DFT results

Q: What does DFT-HSE06 give for the point defect v_S⁰ (next to 6 Y) in MgY₂S₃ [P3̄m1] (24-atom cell, from the pure elements) (remark: doubtful: it includes the strain energy of another functional's geometry)?
A: The E_form is 4.67 eV.

Task: estimate the DFT-HSE06 result for the point defect Snᵢ⁰ in SnGe₁₃ [P1] (28-atom cell, Sn-rich) (remark: doubtful: it includes the strain energy of another functional's geometry).
Answer: E_form 4.28 eV